First-principles data

We ran r2SCAN+SOC on orthorhombic PdBa$_2$H$_4$ (space group Pnma) and found that its thermopower S (undoped, a direction, 900 K) is -404 μV/K, its intrinsic Seebeck coefficient along the b axis at 900 K is -586 μV/K and its c-axis Seebeck coefficient α$_c$ (undoped, T = 900 K) is -507 μV/K.

We ran hybrid DFT (HSE06) on the In 3d5/2 core level of KInP2S7 (space group C2) and found that its binding energy relative to the valence band maximum is 440.90 eV.

We ran DFT (r2SCAN) on monoclinic Li$_3$ScB$_2$O$_6$ (space group P2$_1$/c) and found that its wavenumber of the most intense infrared band is 1258 cm⁻¹, its integrated molar absorption coefficient of the strongest IR band is 2403 km/mol, its total infrared intensity is 10345 km/mol and its highest longitudinal-optic (LO) polar mode frequency is 1413 cm⁻¹.

We ran PBEsol+U on tetragonal NiMg$_7$O$_8$ (space group P4/mmm) and found that its highest longitudinal-optic (LO) polar mode frequency is 681 cm⁻¹.

When MnBr2 (space group P-3m1) (at 300 K) is calculated with r2SCAN+U+rVV10, the cutoff frequency for 50% of the phonon heat transport in 100 nm grains is 58 cm⁻¹ and the cutoff frequency for 90% of the phonon heat transport in 100 nm grains is 110 cm⁻¹.

We ran DFT (r2SCAN) on hexagonal Li$_8$GeO$_6$ (space group P6$_3$cm) (remark: signs depend on the cell's orientation) and found that its ionic contribution to the Pockels coefficient r$_{33}$ is 1.00 pm/V, its ionic contribution to the Pockels coefficient r$_{13}$ is -0.70 pm/V and its ionic contribution to the Pockels coefficient r$_{51}$ is -0.54 pm/V.

We ran r2SCAN+SOC on electrons in BeSnN2 (space group Pna21) and found that its Seebeck coefficient α for a doping density of 1e+18/cm³ at room temperature is -306 μV/K, its Seebeck coefficient α for a doping density of 1e+19/cm³ at room temperature is -131 μV/K and its Seebeck coefficient α for a doping density of 1e+20/cm³ at room temperature is -36 μV/K.

When electrons in K2SbF5 (space group Cmcm) is calculated with r2SCAN+SOC, the Seebeck coefficient α for a doping density of 1e+18/cm³ at 600 K is -679 μV/K, the Seebeck coefficient α for a doping density of 1e+19/cm³ at 600 K is -481 μV/K, the Seebeck coefficient α for a doping density of 1e+20/cm³ at 600 K is -289 μV/K and the Seebeck coefficient α for a doping density of 1e+21/cm³ at 600 K is -135 μV/K.

When BiScIrO6 (space group P-31c) (at 600 K) is calculated with DFT (r2SCAN), the 3rd-order/2nd-order force ratio in percent for thermal displacements with classical statistics is 23, the percent of heat-carrying phonon scattering due to four-phonon processes is 19 and the wave-like tunneling share of κ$_L$ in percent is 35.

We ran DFT (r2SCAN) on monoclinic TiDyO$_3$Cl (space group C2/m) (at a temperature of 600 K) and found that its median heat-carrier MFP is 8.3 nm, its thermal-conductivity-weighted median phonon group velocity is 2.6 km/s and its median τ$_{ph}$ (heat carriers) is 3.2 ps.

When monoclinic VSr$_2$N$_3$ (space group C2/c) is calculated with r2SCAN+SOC, the undoped conductivity σ divided by scattering time τ at 900 K is 8.5e-05 ×10¹⁸ per Ω m s.

When monoclinic In$_3$AsSe$_3$ (space group Cm) (at a temperature of 300 K) is calculated with r2SCAN+rVV10, the lattice component of thermal conductivity (κ$_l$) is 2.4 W/(m K), the lattice contribution to thermal conductivity in the isotopically pure limit is 2.5 W/(m K), the κ$_{lat}$ (grain size 100 nm) is 1.7 W/(m K), the lattice thermal diffusivity α$_L$ is 1.8 mm²/s, the C$_V$/V is 1.36 MJ/(m³ K) and the anharmonic phonon linewidth as a percentage of phonon frequency (weighted by heat capacity) is 1.9.

We ran HSE06+SOC on positive charge carriers (holes) in triclinic TeS (space group P1) and found that its (S²σ/τ)_max at room temperature subject to abs(S) ≥ 100 μV/K is 18 ×10¹⁰ W/(m K² s).

We ran r2SCAN+SOC on Cu2HgSnTe2Se2 (space group C2) (remark: The undoped crystal's own electrons and holes change the coefficient by 10 μV/K or more up to 10¹⁹ per cm³ at 300 K, up to 10²⁰ at 600 K and up to 10²⁰ at 900 K, and the second set's often at heavier doping and lower temperature too. Those values, of which some even have their sign reversed, hang on the overlap, and on giving electrons and holes the same relaxation time. r2SCAN can close a real gap. HSE06 gives these bands a gap of 0.27 eV) and found that its σ$_3$/τ (undoped, 300 K) is 1.7 ×10¹⁸ per Ω m s, its σ$_3$/τ (undoped, 600 K) is 4.1 ×10¹⁸ per Ω m s and its σ$_3$/τ (undoped, 900 K) is 7.2 ×10¹⁸ per Ω m s.

We ran DFT (r2SCAN) on monoclinic InAg$_2$F$_6$ (space group P2$_1$/c) (remark: has imaginary modes; without LO-TO splitting) and found that its top zone-centre optical mode is 474 cm⁻¹.

When rhombohedral HoTlSe$_2$ (space group R$\bar{3}$m) (at a temperature of 600 K) is calculated with r2SCAN+rVV10, the lattice component of thermal conductivity (κ$_l$) is 0.75 W/(m K), the lattice contribution to thermal conductivity in the isotopically pure limit is 0.75 W/(m K), the κ$_{lat}$ (grain size 100 nm) is 0.64 W/(m K), the lattice thermal diffusivity α$_L$ is 0.51 mm²/s, the C$_V$/V is 1.46 MJ/(m³ K) and the anharmonic phonon linewidth as a percentage of phonon frequency (weighted by heat capacity) is 6.8.